Computed values

- zinc blende GaP [No. 216], nearest-neighbor Cd_Ga–Cd_Ga pair, in its lowest form at each charge: DD-r2SCAN (remark: the pair may not be bound; not checked against measurements) relaxation volume (charge -2, Fermi level at the valence band top) 18.6 Å³, relaxation volume (charge -2, Fermi level at the conduction band bottom) 24.3 Å³, slope of the formation energy with tensile biaxial strain in the (001) plane (charge -2, Fermi level at the valence band top, minimum over orientations) -127 meV/%, slope of the formation energy with tensile biaxial strain in the (001) plane (charge -2, Fermi level at the valence band top, maximum over orientations) -109 meV/%, slope of the formation energy with tensile strain under uniaxial stress along [110] (charge -2, Fermi level at the valence band top, minimum over orientations) -62 meV/%, slope of the formation energy with tensile strain under uniaxial stress along [110] (charge -2, Fermi level at the valence band top, maximum over orientations) -49 meV/%
- TiC [No. 225], migration of the S interstitial, at rest S takes a site of C and pushes that atom out, at the highest saddle for diffusion in three dimensions, S next to 2 C and 2 Ti: r2SCAN (remark: rough, from a coarse k-mesh) relaxation volume 19.9 Å³
- sapphire (Al2O3), nearest-neighbor F_O–C_O pair, in its lowest form at each charge: DD-r2SCAN (remark: the spin is unsure; not checked against measurements) relaxation volume (charge +1, Fermi level at the valence band top) 6.8 Å³, relaxation volume (charge +1, Fermi level at the conduction band bottom) 14.8 Å³
- rock-salt ZrN [Fm-3m], Nb on Zr's site: PBEsol (remark: not checked against measurements) relaxation volume -2.7 Å³, slope of the formation energy with tensile biaxial strain in the (001) plane 74 meV/%, slope of the formation energy with tensile strain under uniaxial stress along [100] 31 meV/%
- quartz (SiO2) [No. 154], nearest-neighbor K_i–B_Si pair, in its lowest form at each charge: DD-r2SCAN (remark: not checked against measurements) relaxation volume (charge +1, Fermi level at the valence band top) 36.6 Å³, relaxation volume (charge +1, Fermi level at the conduction band bottom) 57.3 Å³
- 4H-SiC [No. 186], nearest-neighbor C_i–B_Si pair, in its lowest form at each charge: HSE06 (remark: not checked against measurements) relaxation volume (charge -1, Fermi level at the valence band top) 2.0 Å³, relaxation volume (charge -1, Fermi level at the conduction band bottom) 1.6 Å³, slope of the formation energy with tensile biaxial strain in the (001) plane (charge -1, Fermi level at the valence band top) 26 meV/%, slope of the formation energy with tensile strain under uniaxial stress along [100] (charge -1, Fermi level at the valence band top, minimum over orientations) -56 meV/%, slope of the formation energy with tensile strain under uniaxial stress along [100] (charge -1, Fermi level at the valence band top, maximum over orientations) 143 meV/%
- diamond cubic Si [Fd-3m], Pt on Si's site next to Zn on Si's site, in its lowest form at each charge: DD-r2SCAN relaxation volume (charge 0) -2.0 Å³, slope of the formation energy with tensile biaxial strain in the (001) plane (charge 0) 15 meV/%, slope of the formation energy with tensile strain under uniaxial stress along [110] (charge 0, minimum over orientations) -10 meV/%, slope of the formation energy with tensile strain under uniaxial stress along [110] (charge 0, maximum over orientations) 24 meV/%
- monoclinic HfO2 [No. 14], nearest-neighbor Ba_Hf–Ba_Hf pair, in its lowest form at each charge: DD-r2SCAN (remark: not checked against measurements) relaxation volume (charge -4, Fermi level at the valence band top) 23.3 Å³, relaxation volume (charge -4, Fermi level at the conduction band bottom) 18.3 Å³, slope of the formation energy with tensile biaxial strain in the (001) plane (charge -4, Fermi level at the valence band top) -836 meV/%, slope of the formation energy with tensile strain under uniaxial stress along [100] (charge -4, Fermi level at the valence band top) -250 meV/%
- Ag [Fm-3m], Al on Ag's site next to a vacancy of Ag, in the lowest form on its migration path: r2SCAN (remark: a rival form or path lies close; the same calculation in PBEsol missed its lab check) relaxation volume -8.1 Å³
- alpha-GaN, nearest-neighbor Zn_Ga–Sn_Ga pair, in its lowest form at each charge: r2SCAN (remark: not checked against measurements) relaxation volume (charge 0) 8.1 Å³, slope of the formation energy with tensile biaxial strain in the (001) plane (charge 0) -156 meV/%, slope of the formation energy with tensile strain under uniaxial stress along [100] (charge 0, minimum over orientations) -53 meV/%, slope of the formation energy with tensile strain under uniaxial stress along [100] (charge 0, maximum over orientations) -52 meV/%
- Ru2Al3 [I4/mmm], interstitial P, most stable site, P next to 2 Al and 4 Ru: r2SCAN (remark: rough, from a coarse k-mesh) relaxation volume 21.6 Å³
- periclase (MgO), nearest-neighbor Na_Mg–N_O pair, in its lowest form at each charge: r2SCAN (remark: not checked against measurements) relaxation volume (charge +3, Fermi level at the valence band top) 25.1 Å³, relaxation volume (charge +3, Fermi level at the conduction band bottom) 54.6 Å³